DFT results

DFT-PBE run on NiSi2(1 1 1) surface (space group #225), 15.6 Å thick finished: DOS near EF (about ±0.2 eV) = 0.321 states/eV per atom
DFT-PBEsol run on MnP, (100) film, about 8 Å thick, with Te for the outermost P finished: DOS near EF (about ±0.2 eV) = 0.749 states/eV per atom, spin polarization near EF = -33.22 %, highest spin moment of any atom = 2.652 μB
DFT (LDA) run on ZrMoN2(11-20) surface (space group #187), 6.0 Å thick finished: DOS near EF (about ±0.2 eV) = 0.887 states/eV per atom
DFT (LDA) run on Zr2Fe (space group I4/mcm), (101) surface, 4.2 Å film finished: DOS near EF (about ±0.2 eV) = 1.335 states/eV per atom
PBE+D3(BJ) run on VTeSe (space group #156), freestanding sheet, N = 2 layers finished: DOS near EF (about ±0.2 eV) = 0.544 states/eV per atom, spin polarization near EF = -4.62 %, highest spin moment of any atom = 0.807 μB
DFT-PBE run on Ni2GaSb (space group Pmn21), (100) surface, 7.3 Å film finished: DOS near EF (about ±0.2 eV) = 0.724 states/eV per atom
DFT-PBE run on CsCl-type LaZn(1 1 0) surface, 13.3 Å thick finished: DOS near EF (about ±0.2 eV) = 1.019 states/eV per atom
DFT-PBEsol run on α-W(1 1 0) surface, 6.7 Å thick finished: DOS near EF (about ±0.2 eV) = 0.895 states/eV per atom
revPBE+D3(BJ) run on Si2CGe(11-20) surface (space group #160), 6.6 Å thick finished: DOS near EF (about ±0.2 eV) = 0.314 states/eV per atom
DFT-r2SCAN run on NbN, slab cut parallel to the (10-10) plane, thickness ≈ 10 Å finished: DOS near EF (about ±0.2 eV) = 0.415 states/eV per atom
DFT-r2SCAN run on PdNiGe2 (space group Pmn21), (100) surface, 3.6 Å film finished: DOS near EF (about ±0.2 eV) = 0.525 states/eV per atom
DFT-PBE run on WSi2, slab cut parallel to the (0001) plane, ~9 Å thick, outermost Si replaced by Sn finished: DOS near EF (about ±0.2 eV) = 0.731 states/eV per atom
DFT-r2SCAN run on TiIrSi2(0 1 0) surface (space group #26), 9.3 Å thick finished: DOS near EF (about ±0.2 eV) = 0.614 states/eV per atom
DFT-r2SCAN run on Cu2Sb (space group #129) finished: DOS near EF (about ±0.2 eV) = 0.295 states/eV per atom
PW91 run on MoP (space group #194) finished: DOS near EF (about ±0.2 eV) = 0.431 states/eV per atom, average Fermi velocity = 5.966 10⁵ m/s
r2SCAN+SOC run on TiSb2(1 0 1) surface (space group #140), 8.7 Å thick finished: DOS near EF (about ±0.2 eV) = 0.592 states/eV per atom